hexagonal Mo1 Si2 in P6222, hexagonal, C40 structure, in shear on (0001) along [-12-10], other stresses relaxed; r2SCAN meta-GGA (remark: treated as a metal, though r2SCAN gives it a small gap); strain normal to the plane (at 19.8% shear strain) 2.3 %; strain normal to the plane (at 20.6% shear strain) 2.6 %; strain normal to the plane (at 21% shear strain) 2.7 %; strain normal to the plane (at 21.4% shear strain) 2.9 %; strain normal to the plane (at 21.9% shear strain) 2.7 %; strain normal to the plane (at 22.8% shear strain) 2.8 %
tetragonal Pt2 Si1 in I4/mmm, tetragonal, in shear on (011) along [11-1], other stresses relaxed; r2SCAN meta-GGA; strain normal to the plane (at 1.4% shear strain) 0.0 %; strain normal to the plane (at 2.4% shear strain) 0.0 %; strain normal to the plane (at 3% shear strain) 0.0 %; strain normal to the plane (at 3.5% shear strain) 0.0 %; strain normal to the plane (at 4.4% shear strain) 0.0 %; strain normal to the plane (at 5.2% shear strain) 0.0 %
cubic As1 Ga1 in F-43m, cubic, in shear on (111) along [1-10], other stresses relaxed; r2SCAN meta-GGA; strain normal to the plane (at 21% shear strain) 0.4 %; strain normal to the plane (at 24.5% shear strain) 0.4 %; strain normal to the plane (at 28% shear strain) 0.2 %; strain normal to the plane (at 31.5% shear strain) 0.0 %; strain normal to the plane (at 35% shear strain) -0.4 %; strain normal to the plane (at 38.5% shear strain) -0.7 %
CuAl2 in I4/mcm, C16 structure, in shear on (110) along [001], other stresses relaxed; r2SCAN meta-GGA; strain normal to the plane (at 21% shear strain) 3.8 %; strain normal to the plane (at 22.8% shear strain) 4.3 %